DFT results

We ran r2SCAN+rVV10 on a cubic BN(110)/fcc Cu(110) stack (remark: this method missed its lab check) and found that its out-of-plane high-frequency dielectric constant of the film is 4.48.

We ran r2SCAN+rVV10 on P4/nmm LaOCl(001) on monolayer InSe (remark: this method missed its lab check) and found that its out-of-plane high-frequency dielectric constant of the film is 3.95.